First-principles data

compound & space group & method & result \\
\hline
Ba₃FeO₅ & No. 62 & PBEsol+DMFT at 600 K, paramagnetic & largest single-axis instantaneous local moment from dynamical mean-field theory 3.83 Bohr magnetons; maximum single-axis long-lived local moment of the paramagnetic phase from DMFT 3.70 Bohr magnetons; Eg (DMFT, paramagnetic) 0.62 eV \\
Ba₆Ni₅O₁₅ & No. 155 & r2SCAN+DMFT at 600 K, paramagnetic & largest single-axis instantaneous local moment from dynamical mean-field theory 1.92 Bohr magnetons; maximum single-axis long-lived local moment of the paramagnetic phase from DMFT 1.88 Bohr magnetons; Eg (DMFT, paramagnetic) 1.7 eV \\
SrV₄O₁₀ & No. 2 & r2SCAN+DMFT at 600 K, paramagnetic & largest single-axis instantaneous local moment from dynamical mean-field theory 1.58 Bohr magnetons; maximum single-axis long-lived local moment of the paramagnetic phase from DMFT 0.94 Bohr magnetons \\
orthorhombic yttrium nickelate & - & r2SCAN+DMFT at 600 K, paramagnetic & largest single-axis instantaneous local moment from dynamical mean-field theory 1.36 Bohr magnetons; maximum single-axis long-lived local moment of the paramagnetic phase from DMFT 0.61 Bohr magnetons; charge gap of the paramagnetic DMFT solution 0.0 eV \\
dinickel diphosphate (Ni₂P₂O₇) & No. 12 & PBEsol+DMFT at 600 K, paramagnetic & largest single-axis instantaneous local moment from dynamical mean-field theory 1.93 Bohr magnetons; maximum single-axis long-lived local moment of the paramagnetic phase from DMFT 1.90 Bohr magnetons; Eg (DMFT, paramagnetic) 6.0 eV \\
K₃V₃O₈ & No. 164 & PBEsol+DMFT at 600 K, paramagnetic & largest single-axis instantaneous local moment from dynamical mean-field theory 2.14 Bohr magnetons; maximum single-axis long-lived local moment of the paramagnetic phase from DMFT 1.90 Bohr magnetons; Eg (DMFT, paramagnetic) 1.14 eV \\
CoRh2O4 & Fd-3m & r2SCAN+DMFT at 600 K, paramagnetic & largest single-axis instantaneous local moment from dynamical mean-field theory 2.87 Bohr magnetons; maximum single-axis long-lived local moment of the paramagnetic phase from DMFT 2.84 Bohr magnetons \\
Mg₁₁Mn₂O₁₃ & No. 71 & PBEsol+DMFT at 600 K, paramagnetic & largest single-axis instantaneous local moment from dynamical mean-field theory 4.85 Bohr magnetons; maximum single-axis long-lived local moment of the paramagnetic phase from DMFT 4.83 Bohr magnetons; Eg (DMFT, paramagnetic) 4.12 eV \\
Cs₂V₃O₈ & No. 100 & PBEsol+DMFT at 600 K, paramagnetic & largest single-axis instantaneous local moment from dynamical mean-field theory 1.62 Bohr magnetons; maximum single-axis long-lived local moment of the paramagnetic phase from DMFT 0.96 Bohr magnetons; Eg (DMFT, paramagnetic) 1.06 eV \\
cobalt borate phosphate (Co₃(BO₃)(PO₄)) & No. 8 & PBEsol+DMFT at 600 K, paramagnetic & largest single-axis instantaneous local moment from dynamical mean-field theory 2.92 Bohr magnetons; maximum single-axis long-lived local moment of the paramagnetic phase from DMFT 2.90 Bohr magnetons; Eg (DMFT, paramagnetic) 4.54 eV \\
Mg₂VO₃ & No. 164 & PBEsol+DMFT at 600 K, paramagnetic & largest single-axis instantaneous local moment from dynamical mean-field theory 2.96 Bohr magnetons; maximum single-axis long-lived local moment of the paramagnetic phase from DMFT 2.88 Bohr magnetons \\
ZnNi₉O₁₀ & No. 2 & PBEsol+DMFT at 600 K, paramagnetic & largest single-axis instantaneous local moment from dynamical mean-field theory 1.91 Bohr magnetons; maximum single-axis long-lived local moment of the paramagnetic phase from DMFT 1.89 Bohr magnetons; Eg (DMFT, paramagnetic) 3.98 eV \\